Simulation summary

compound; symmetry; system; theory; remark; highest zone-center phonon [cm⁻¹]
GaAl2B2N5; Imm2; at 4 GPa; PBEsol; without LO-TO splitting; 1000
half-Heusler IrZrSb; -; -; r²SCAN; without LO-TO splitting; 203
Co2FeAl; Fm-3m; -3% biaxial strain in the (001) plane; HISS; without LO-TO splitting; 373
CdHg5Te6; P3m1; +1.6% uniaxial strain along [0001], other dimensions held; CHGNet 0.3.0 (machine-learned potential); without LO-TO splitting; 114